Compound  Space group  Functional  Result
Y2Cu2O2SeS  P4mm  r2SCAN  4d orbital population per Y atom (occupied states) 1.3; normalized first moment of the occupied Y 4d projected density of states about the VBM -4.34 eV; 3d orbital population per Cu atom (occupied states) 9.8; normalized first moment of the occupied Cu 3d projected density of states about the VBM -2.14 eV; 2p orbital population per O atom (occupied states) 4.9; normalized first moment of the occupied O 2p projected density of states about the VBM -3.96 eV
LaBi3Te6  P21/m  r2SCAN+rVV10  5d orbital population per La atom (occupied states) 1.9; 4f orbital population per La atom (occupied states) 0.2; normalized first moment of the occupied La 4f projected density of states about the VBM -1.44 eV; 6s orbital population per Bi atom (occupied states) 2.0; normalized first moment of the occupied Bi 6s projected density of states about the VBM -10.92 eV; 6p orbital population per Bi atom (occupied states) 2.6